Calculated properties

compound  space group  case  method  outer atoms move out from slab middle (Zn) [Å]
HfRh4Zn2Ga  P4/mmm  (101) surface, ending in half a plane of Zn over Rh  r2SCAN  -0.11